{"compound": "cubic Al₄Sb₃As", "space_group": "P4̄3m, cubic", "system": "Ir_Al defect, atomically ordered alloy, growth limit most favourable to defect formation, iridium and aluminum chemical potentials of -1.59 and -0.48 eV, respectively, measured from the elements", "method": "r2SCAN+rVV10 with HSE06 band edges", "remark": "a lower state may be missing; not checked against measurements", "energy of formation for net charge +1 with the electron chemical potential at the VBM [eV]": 2.93, "energy of formation for net charge 0 with the electron chemical potential at the VBM [eV]": 3.45, "formation energy for E_F in the middle of the band gap [eV]": 3.45}